{"formula": "VCr2Mn3", "sg": "P4/mmm", "case": "+2.25% shear strain between [001] and [110]", "xc": "optB88-vdW", "N(E) within ~0.2 eV of E_F [states/eV per atom]": 1.357}